| formula | system | theory | remark | avg. effective CN of Sc | average bond length d_avg at the Sc site [angstrom] | average net Bader charge per Sc atom [e] | Sc–Sc nearest-neighbour separation [angstrom] | shortest Sc–V_O distance [angstrom] | average change in bond vectors far from the dopants [angstrom] |
|---|---|---|---|---|---|---|---|---|---|
| a free-standing (110) film of 6 cation layers cut from rutile (P42/mnm) GeO2 | 2×1 cell, bare, doped with 2 Sc for Ge and 1 O vacancy per 36 Å² cell, dopants in the outermost cation layer | r2SCAN+rVV10 | not checked against measurements | 5.85 | 2.157 | 2.13 | 2.99 | 3.21 | 0.01 |